Calculated properties

At the DFT-r2SCAN level, Y₆Pt₁₃Al₄ (space group Im-3m) shows a position of the reflectivity dip of 470 nm and a reflectivity at the dip of 40 %.
According to r2SCAN with spin–orbit coupling, GaSe₂ (space group P-1) has an energy separation of the spin-split valence bands of 0.00 meV, an α (VB spin splitting) of 0.00 eV Å, a spin splitting Δ_CB of 0.00 meV and a conduction band spin splitting parameter α_c of 0.00 eV Å.
According to r2SCAN shifted to the HSE06 gap, stringhamite (CaCuSiO₄·H₂O) has a photon energy at which the direct absorption coefficient reaches 1 μm⁻¹ of 4.20 eV, a calculated onset energy in excess of the band gap E_g of 0.02 eV, a photon energy at which the direct absorption coefficient reaches 10 μm⁻¹ of 4.24 eV, a coefficient of direct absorption for 589 nm light of 0.00 per μm and a theoretical maximum power conversion efficiency of a 0.5 μm thick solar cell from direct absorption of 0.0 %.
At the r2SCAN+rVV10 level, AgPd₂Te₄ (space group P2/m) shows a shear modulus μ of 20.2 GPa, a Young modulus of 54.8 GPa, a transverse contraction ratio of 0.36, a ρ of 8.03 g/cc, a B of 62.5 GPa and an elastic anisotropy (universal index) of 0.70.
According to DFT-r2SCAN, Y₂RhPtAl₄ (space group Amm2) has an elastic constant C11 of 152 GPa, an elastic constant C12 of 95.3 GPa, an elastic constant C13 of 54.4 GPa, an elastic constant C22 of 189 GPa, an elastic constant C23 of 74.2 GPa and an elastic constant C33 of 130 GPa.
According to DFT-r2SCAN, SrCa2YPt (space group P4/mmm) has a width of the hyperbolic region of 0.00 eV and an average interband contribution to Im(ε) in the 800–2500 nm range of 29.
According to r2SCAN+rVV10, C17H14ClNO2 (space group P-1) has a m_e* (DOS) of 4.1 m_e, an effective conduction band density of states (300 K) of 2e+20 cm⁻³, an energy separation between the two lowest conduction bands of 0.10 eV, a hole mass of 31 m_e, a hole density-of-states effective mass of 9.3 m_e and a VB effective density of states at room temperature of 7.1e+20 cm⁻³.
According to r2SCAN+rVV10 shifted to the HSE06 gap, ZnIn₃AsTe₄ (space group P1) has a calculated onset energy in excess of the band gap E_g of 0.07 eV, a photon energy at which the direct absorption coefficient reaches 10 μm⁻¹ of 2.40 eV, a coefficient of direct absorption for 589 nm light of 5.5 per μm and a theoretical maximum power conversion efficiency of a 0.5 μm thick solar cell from direct absorption of 29.7 %.
According to DFT-r2SCAN, Ba₂Ca₂Mg₁₅ (space group R-3m) has an average atomic basin volume of barium from Bader analysis of 33.2 Å3, an average atomic basin volume of calcium from Bader analysis of 17.8 Å3 and an average atomic basin volume of magnesium from Bader analysis of 29.2 Å3.
At the DFT-r2SCAN level, Sc₆Ag₅ (space group Immm) shows a Bader partial charge averaged over Sc sites of 1.47 e and a Bader partial charge averaged over Ag sites of -1.77 e.
At the r2SCAN+U shifted to the HSE06 gap level, Na₄CoAuO₅ (space group Cmcm) shows an index of refraction along a at a wavelength of 589 nm of 1.94, an index of refraction along b at a wavelength of 589 nm of 1.97 and a n_c(589 nm) of 2.03.
At the r2SCAN+rVV10 level, K2NiF4-type Ba₂ZrS₄ shows an energy above the convex hull of 0.0 meV/atom, a cohesive energy per atom of 5.50 eV per atom and a ρ of 4.23 g/cc.
According to DFT-r2SCAN, Sr₂ZnGeSi₂ (space group P6₃/mmc) has a volume-normalized absorption cross section of a small nanosphere in water (400–700 nm) of 14 μm²/μm³ and a volume-normalized absorption cross section of a small nanosphere in water (700–1350 nm) of 6.4 μm²/μm³.
According to DFT-HSE06, C₁₀H₁₀Cu₃N₄O₁₂ (space group P2₁/c) has a calculated electronic band gap of 3.62 eV.
At the DFT-r2SCAN level, Sr₃Mg₄Sn₄ (space group Immm) shows a solar absorptance at zero transmittance of 49 %, a daylight transmittance of a 10 nm film of 12 %, a width of the hyperbolic region of 0.11 eV and an average interband contribution to Im(ε) in the 800–2500 nm range of 4.8.
According to DFT-r2SCAN, Cd5(AsO4)3Cl (space group P63/m) has a shear modulus μ of 31.4 GPa, a Young modulus of 84.7 GPa, a transverse contraction ratio of 0.35, a ρ of 5.84 g/cc, a B of 92.6 GPa and an elastic anisotropy (universal index) of 0.24.